Calculated properties

DFT (PBEsol) gives ordered GeS0.25Se0.75 (space group P4/mmm) a lowest optical phonon at the zone centre (negative if imaginary) of -99.47 cm⁻¹. MVS predicts that Fe5Pb (space group Cmmm) has a magnetic moment of 2.2 μB per atom. PET-OMat-S (machine-learned potential) gives MnPt2Cd (space group P4/mmm) a volume of 16 Å³ per atom. PET-OMat-S (machine-learned potential) predicts that CoIrSi4 (space group P4/mmm) has a shear modulus (Hill average) of 50.99 GPa, a Young's modulus (Hill average) of 138.9 GPa, an elastic constant C11 of 242.2 GPa, an elastic constant C12 of 95.91 GPa, an elastic constant C13 of 155.1 GPa and an elastic constant C33 of 219.9 GPa. SevenNet-0 (machine-learned potential) predicts that Ta2Cr3 (space group I4/mmm) has a volume of 14 Å³ per atom. HSE06+D3 predicts that CO2 (space group P42/mnm) (at a pressure of 2 GPa) has a lowest optical phonon at the zone centre (negative if imaginary) of 114.7 cm⁻¹. PBEsol+DMFT predicts that Co2FeNi2 (space group R3m) has a largest lasting moment of a d shell in the paramagnet of 1.544 μB, a largest instantaneous moment of a d shell of 2.270 μB and a mass enhancement of the quasiparticles of 2.434. HSE06 hybrid DFT predicts that MoNbSe6Ti (space group P3m1) (at the lattice parameters of NbTiMoS6) has a density of states within about 0.2 eV of the Fermi level of 0.277 states/eV per atom. r2SCAN meta-GGA predicts that GeHfMg2O6 (space group R3) (ε_[0001] = +3.6%, uniaxial) has a volume of 11 Å³ per atom. HSE06 hybrid DFT predicts that Cd2PbSe2Te (space group P3m1) has a calculated smallest direct gap of 1.124 eV. PET-MAD-S 1.6 (machine-learned potential) predicts that Hg2SeSn2Te3 (space group C2/m) has a lowest optical phonon at the zone centre (negative if imaginary) of -41.15 cm⁻¹. MS2 predicts that O6PVZn (space group Cm) has a calculated band gap of 2.7 eV. GLLB-SC predicts that Ge2SeSn2Te3 (space group Cm) ([010], [001] shear strain component = +1.5%) has a calculated smallest direct gap of 0.805 eV. r2SCAN meta-GGA gives Ge4Ni4Ti3 (space group Immm) a volume of 14 Å³ per atom. r2SCAN meta-GGA gives O2Sn (space group Fd-3m) ([110], [001] shear strain component = +1.5%) an electron effective mass of 0.34 electron masses. Experiment gives unstrained O2Sn (P42/mnm) an electron mass of 0.3 m_e (density-of-states). MACE-MPA-0 (machine-learned potential) gives Au7Ta5 (space group C2/m) a lowest optical phonon at the zone centre (negative if imaginary) of 46.27 cm⁻¹.